First-principles data

(111) surface of iridium with 25% of its fcc hollows occupied by oxygen in a 2×2 superstructure, Br atom (bonded to Br) of intact adsorbed Br2, coverage 0.98 per nm²; r2SCAN ΔSCF on r2SCAN+rVV10 geometries (remark: not checked against measurements; at best metastable, as a reacted form is lower); Br 3d5/2 core-electron binding energy shift (ΔCEBE) from Br-bound Br in Br2 vapor, vacuum-referenced by adding the adsorbate-free surface's work function -5.03 eV; Br 3d5/2 BE shift due to initial-state effects (reference: Br attached to one Br in an isolated Br2 molecule, after addition of the work function of the surface without adsorbate) -1.05 eV; final-state contribution ΔE_final to the Br 3d5/2 BE shift from Br bonded to a neighboring Br in gaseous Br2 (vacuum-referenced by adding the adsorbate-free surface's work function) -3.98 eV
a-Si3N4 surface at coverages of 4.3 nm⁻² for NH2 and 4.3 nm⁻² for NH, Br atom (in Br3Hf; bonded to Hf) of reacted HfBr4 (split into Br3Hf (on N) and Br (on Si)), coverage 0.86 per nm²; PBEsol ΔSCF on r2SCAN+rVV10 geometries (remark: not checked against measurements; one small patch, and a learned potential made the glass; the surface is metastable, as it has a lower form; other products may be lower); Br 3d5/2 core-level shift (CLS) from the line of Br bound to Hf in gas-phase HfBr4 -3.49 eV
bare RuAl(110) surface, Br atom (bonded to 2 Ru and Al of the surface; one of 2 alike) of reacted SiBr4 (split into BrSi (on Ru), 2 × Br (on Al and Ru) and Br (on Ru)), coverage 1.00 per nm²; r2SCAN ΔSCF on r2SCAN+rVV10 geometries (remark: not checked against measurements; other products may be lower); BE(Br 3d5/2) + Φ(adsorbate-free surface) − BE(Br 3d5/2, Br bonded to Si in SiBr4 gas) -2.77 eV; Br 3d5/2 XPS shift due to initial-state effects, relative to Si-bound Br in SiBr4 vapor, after adding the work function of the surface without adsorbate 0.17 eV; final-state term of ΔBE(Br 3d5/2) vs. Br bonded to Si in gas-phase SiBr4, after adding the work function Φ of the adsorbate-free surface -2.94 eV